Computed values

The (10-10) facet of trigonal In5GaN6 (indium gallium nitride) in P31m, #157 (10.4 Å thick film) was studied in HSE06, where its ionization potential equals 5.69 eV.